compound; space group; functional; result
TaPt₆Cu; P4/mmm, #123; r2SCAN meta-GGA; "main component V_zz of the EFG tensor at Ta -2.88 ×10²¹ V/m²; quadrupole asymmetry parameter for tantalum 0.00; Ta quadrupolar coupling constant C_Q (absolute value) 221 MHz; highest nuclear quadrupole resonance frequency of tantalum 47.3 MHz; main component V_zz of the EFG tensor at Cu 1.80 ×10²¹ V/m²; quadrupole asymmetry parameter for copper 0.00"
SrV(PO₄)₂; P-1, #2; r2SCAN+U; "main component V_zz of the EFG tensor at Sr 6.00 ×10²¹ V/m²; quadrupole asymmetry parameter for strontium 0.43; Sr quadrupolar coupling constant C_Q (absolute value) 44.3 MHz; highest nuclear quadrupole resonance frequency of strontium 7.26 MHz; main component V_zz of the EFG tensor at V -8.08 ×10²¹ V/m²; quadrupole asymmetry parameter for vanadium 0.54"
Fr2KScI6; Fm-3m; r2SCAN+rVV10; V/N 46.3 Å³ per atom
C30H38N6O4; P-1; r2SCAN+rVV10; "hull distance 148 meV atom⁻¹; E_coh 4.80 eV atom⁻¹; calculated density 1.37 g/cm^3"